First-principles data

r²SCAN+U run on CrLi3F6 [C2/c] finished: magnetization M = 0.3 Bohr magnetons per atom
r2SCAN run on SrGeRuO6 [P-31c] finished: magnetization M = 0.0 Bohr magnetons per atom
r²SCAN+U run on Ni7Ba2F18 [P-1] finished: magnetization M = 0.1 Bohr magnetons per atom
r²SCAN+U run on Ni2Ca2O5 [Pbam] finished: magnetization M = 0.2 Bohr magnetons per atom
r²SCAN+rVV10 run on CuCe2RbTe4 [Cmcm] finished: magnetization M = 0.0 Bohr magnetons per atom
r2SCAN run on SnVTi2 [P4/mmm] finished: magnetization M = 0.0 Bohr magnetons per atom
r²SCAN+U run on MoRb3F7 [Cm] finished: magnetization M = 0.2 Bohr magnetons per atom
r²SCAN+rVV10 run on C28H20CuN6O8S2 [P-1] finished: magnetization M = 0.0 Bohr magnetons per atom
r²SCAN+U run on Li3FeVP4O14 [P1] finished: magnetization M = 0.3 Bohr magnetons per atom
r2SCAN run on CoMoSi [Pnma] finished: magnetization M = 0.3 Bohr magnetons per atom
r2SCAN run on ZrSc6Y2 [P6/mmm] finished: magnetization M = 0.0 Bohr magnetons per atom
r²SCAN+U run on NpLiRbBr5 [C2/c] finished: magnetization M = 0.0 Bohr magnetons per atom
r²SCAN+U+rVV10 run on VNaK2Cl6 [Fm-3m] finished: magnetization M = 0.0 Bohr magnetons per atom
r²SCAN+U run on NpIn2RbI6 [R3] finished: magnetization M = 0.4 Bohr magnetons per atom
r²SCAN+rVV10 run on GaY3S [Cmcm] finished: magnetization M = 0.1 Bohr magnetons per atom
r²SCAN+U run on ScNiF5 [C2/c] finished: magnetization M = 0.0 Bohr magnetons per atom
r²SCAN+U run on FeBiPb2O6 [C2/m] finished: magnetization M = 0.0 Bohr magnetons per atom
r²SCAN+U run on Os2NiKO8 [C2/m] finished: magnetization M = 0.0 Bohr magnetons per atom
r2SCAN run on In2Zr6C [P4/mmm] finished: magnetization M = 0.0 Bohr magnetons per atom
r2SCAN run on Zr2MnFe [P4/mmm] finished: magnetization M = 0.9 Bohr magnetons per atom
r2SCAN run on Ti4Ir2In5 [P2/m] finished: magnetization M = 0.0 Bohr magnetons per atom
r2SCAN run on CePt5Sb [P-1] finished: magnetization M = 0.0 Bohr magnetons per atom
r²SCAN+U run on Sn3NiNa3O8 [R-3m] finished: magnetization M = 0.0 Bohr magnetons per atom
r²SCAN+U run on CrAg2F5 [Immm] finished: magnetization M = 0.0 Bohr magnetons per atom
r²SCAN+U run on Mn13Fe3O32 [C2/m] finished: magnetization M = 0.9 Bohr magnetons per atom
r2SCAN run on La3In [P63/mmc] finished: magnetization M = 0.2 Bohr magnetons per atom
r2SCAN run on Au2PtRh [P4mm] finished: magnetization M = 0.0 Bohr magnetons per atom
r2SCAN run on La2Fe2Al [Cmmm] finished: magnetization M = 0.0 Bohr magnetons per atom
r²SCAN+U run on Fe4La2SrBa5O15 [Cc] finished: magnetization M = 0.4 Bohr magnetons per atom
r2SCAN run on PuBi2Li3Se6 [C2/m] finished: magnetization M = 0.0 Bohr magnetons per atom
r2SCAN run on MnTiYGe2 [I-4m2] finished: magnetization M = 0.0 Bohr magnetons per atom
r2SCAN run on NiFe3Y2 [R-3m] finished: magnetization M = 1.1 Bohr magnetons per atom